DFT results

Formula & Case & Method & Remark & Initial-state O 1s core-level binding energy shift relative to the O average in the defect-free film [eV] & Initial-state chemical shift of the O 1s XPS binding energy from the same atom's defect-free value [eV] \\
\hline
amorphous InGaZnO4 of low density (5.24 g/cm³) & O atom (bonded to 3 In; 2.15 Å from the defect) at interstitial H (charge +1; as a hydroxyl; nearest metals Zn at 2.5 Å, Zn at 2.6 Å, Zn at 2.6 Å, In at 2.7 Å and In at 3.2 Å) & DFT-r2SCAN & not checked against measurements; a learned potential made the glass; includes a lasting rearrangement of the glass; without the cell's charged background, about 0.2 eV higher per unit of positive charge; with the core hole its sign may differ & 0.00 & 0.36 \\